First-principles data

Formula & Space group & Theory & Wavenumber of the most intense infrared band [cm^-1] & Band strength A of the most intense IR absorption [km/mol] & IR intensity summed over all modes [km/mol] & ω$_{LO}$,max [cm^-1] \\
\hline
Sr$_3$CoIrO$_6$ & #15 & r2SCAN+U and HSE06 & 571 & 866 & 6480 & 660 \\
Cu$_2$FeSiSe$_4$ & #121 & r2SCAN and PBEsol+U & 381 & 631 & 1254 & 405 \\
BaZnO$_2$ & #152 & r2SCAN & 261 & 627 & 2298 & 630 \\
MgFeCrO$_4$ & #74 & r2SCAN+U and HSE06 & 435 & 1059 & 5052 & 707 \\
BiGaO3 & Pcca & r2SCAN & 342 & 1044 & 4284 & 727 \\
double perovskite LiPr$_2$OsO$_6$ & - & r2SCAN and HSE06 & 308 & 1098 & 9041 & 689 \\
KSb$_2$(PO$_4$)(SO$_4$)$_2$ & #2 & r2SCAN & 997 & 1922 & 15124 & 1285 \\
Y$_4$MnOS$_6$ & #186 & r2SCAN and HSE06 & 182 & 2105 & 8035 & 470 \\